First-principles data

Within DD-PBE0 on HSE06 geometries, a Zn atom occupying a Zr lattice site (ZnZr) in m-O2Zr (charge -1, spin 1/2, about C1 symmetry, nucleus: Zr with 7 O at 2.08 to 2.20 Å, 2.08 Å from the atom with the most spin) (remark: this charge is never the stable one) is found to have a quadrupole interaction constant eQV_zz/h for zirconium-91 of -36.5 MHz and an integrated spin magnetization in the atom's Voronoi volume of -0.018 electrons.

A W–Y defect pair (WHf–YHf) in ordered Hf0.5Zr0.5O2 [No. 7] (polar orthorhombic phase, Hf and Zr in alternate (001) planes, charge 0, spin 1/2, about C1 symmetry, nucleus: Zr with 7 O at 2.02 to 2.27 Å, 3.41 Å from the atom with the most spin) was studied in DD-PBE0 on HSE06 geometries (remark: not checked against measurements; the sign means little, as η is near 1), where its quadrupole interaction constant eQV_zz/h for zirconium-91 equals 23.3 MHz.

A Lu–Zr defect pair (LuHf–ZrHf) in monoclinic HfO2 (charge 0, spin 1/2, about C1 symmetry, nucleus: Zr with 7 O at 2.01 to 2.27 Å, part of the defect, 3.8 Å from the atom with the most spin) was studied in DD-PBE0 on HSE06 geometries, where its quadrupole interaction constant eQV_zz/h for zirconium-91 equals -24.5 MHz and its integrated spin magnetization in the atom's Voronoi volume equals -0.001 electrons.

A La atom occupying a Zr lattice site (LaZr) in zircon (O4SiZr) (charge 0, spin 1/2, about C1 symmetry, nucleus: Zr with 8 O at 2.05 to 2.31 Å, 2.11 Å from the atom with the most spin) was studied in PBEsol on HSE06 geometries (remark: the defect's images may have set the spin's place), where its quadrupole interaction constant eQV_zz/h for zirconium-91 equals -26.8 MHz and its integrated spin magnetization in the atom's Voronoi volume equals -0.009 electrons.